{"formula": "rutile TiO2", "sg": "P42/mnm, #136", "case": "V(Ti) center, charge -1, spin 1/2, about C1 symmetry, nucleus: Ti with 6 O at 1.80 to 2.24 Å, 2.24 Å from the atom with the most spin", "xc": "r2SCAN on HSE06 geometries", "remark": "this charge is never the stable one; the state is in doubt; in a test radical the isotropic part was over 25% off the all-electron value", "isotropic HFCC of titanium-47 [MHz]": 1.14, "A_dip(⁴⁷Ti) (A∥ = A_iso + 2A_dip) [MHz]": -0.40}